1. WTiSi2 (Pmc21), uniaxial ε_[001] = +2%, ε⊥ = 0: MACE-MPA-0 (machine-learned potential) (remark: doubtful: it relaxed to a cell whose proportions differ from the given one's by over 8%) E_strain 4.386 meV/atom, σ_uniaxial (tensile > 0) 4.848 GPa
2. ordered Mg0.25Zn0.75O (P3m1), uniaxial ε_[1-100] = +1.6%, ε⊥ = 0: rigid-ion Morse (force field) E_strain 1.863 meV/atom, σ_uniaxial (tensile > 0) 3.157 GPa
3. SnSi (F-43m), -3% biaxial strain in the (111) plane: PET-MAD-S 1.6+D3(BJ) (machine-learned potential) E_strain 19.08 meV/atom, ⟨σ∥⟩ (tension positive) -4.042 GPa
4. ordered CsCl0.5Br0.5 (P4/mmm), under biaxial strain of +1.5% in the (001) plane: MACE-MPA-0 (machine-learned potential) E_strain 1.874 meV/atom, ⟨σ∥⟩ (tension positive) 0.491 GPa
5. ordered Zr0.5Ti0.5Si2 (F222), under +1.5% shear between [100] and [010]: PET-MAD-S 1.6 (machine-learned potential) E_strain 0.683 meV/atom, shear stress σs 0.994 GPa
6. ordered AlAs0.5P0.5 (P3m1), under biaxial strain of +3% in the (10-10) plane: GGA-PBEsol E_strain 18.41 meV/atom, ⟨σ∥⟩ (tension positive) 4.409 GPa
7. B1 lead(II) telluride, under biaxial strain of +2.4% in the (111) plane: LDA E_strain 7.308 meV/atom, ⟨σ∥⟩ (tension positive) 1.480 GPa
8. ferroelectric LN, under biaxial strain of +1.6% in the (10-10) plane: GGA-PBEsol E_strain 3.562 meV/atom, ⟨σ∥⟩ (tension positive) 3.701 GPa